## amorphous In-Ga-Zn oxide (In:Ga:Zn = 10:1:1), O atom (neighbours In at 2.11 Å (which has 5 O), In at 2.19 Å (6 O), In at 2.24 Å (5 O), In at 2.33 Å (6 O)), defect-free, quenched sample 1, 1 eV broadening, energy scale calibrated to ZnO's measured peak
r²SCAN with a full core hole results
remark: not checked against measurements; a learned potential made the glass
oxygen K-edge photoabsorption cross section at peak 1 of 2: 0.99 Mb
cross section at the 2nd of 2 maxima in the O K-edge NEXAFS: 0.83 Mb

## amorphous mixed oxide of indium, gallium and zinc in the atomic proportions 4:1:1, O atom (neighbours Ga at 1.83 Å (which has 5 O), In at 2.09 Å (6 O), In at 2.18 Å (5 O)), non-defective cell, melt-quench realization 3, spectrum broadened by 1 eV, photon energies calibrated using the experimental ZnO peak
r²SCAN with a full core hole results
remark: not checked against measurements; a learned potential made the glass
oxygen K-edge photoabsorption cross section at peak 1 of 3: 0.84 Mb
cross section at the 2nd of 3 maxima in the O K-edge NEXAFS: 1.01 Mb
photoabsorption cross-section σ at the 3rd of 3 O K-edge peaks: 0.32 Mb

## amorphous mixed oxide of indium, gallium and zinc in the atomic proportions 4:2:3, O atom (neighbours Ga at 1.93 Å (which has 5 O), Zn at 2.02 Å (5 O), In at 2.24 Å (6 O), In at 2.26 Å (6 O)), non-defective cell, melt-quench realization 2, spectrum broadened by 1 eV, photon energies calibrated using the experimental ZnO peak
LAK with a full core hole on r²SCAN geometries results
remark: not checked against measurements; a learned potential made the glass
oxygen K-edge photoabsorption cross section at peak 1 of 2: 0.94 Mb
cross section at the 2nd of 2 maxima in the O K-edge NEXAFS: 0.84 Mb

## amorphous In-Ga-Zn oxide (In:Ga:Zn = 1:2:1), O atom (neighbours Ga at 1.84 Å (which has 4 O), Ga at 1.89 Å (4 O), In at 2.17 Å (5 O); 2.66 Å from the defect) at an O vacancy (charge 0; the missing O was bonded to 3 Ga; nearest metals Ga at 1.6 Å, Ga at 1.6 Å, Ga at 2.4 Å, Ga at 3.2 Å and Zn at 3.4 Å), 1 eV broadening, energy scale calibrated to ZnO's measured peak
r²SCAN with a full core hole results
remark: not checked against measurements; a learned potential made the glass
oxygen K-edge photoabsorption cross section at peak 1 of 5: 1.03 Mb
cross section at the 2nd of 5 maxima in the O K-edge NEXAFS: 0.80 Mb
photoabsorption cross-section σ at the 3rd of 5 O K-edge peaks: 0.90 Mb
peak absorption cross section σ_peak at the oxygen K edge (4th peak out of 5): 0.74 Mb
peak absorption cross section σ_peak at the oxygen K edge (5th peak out of 5): 0.39 Mb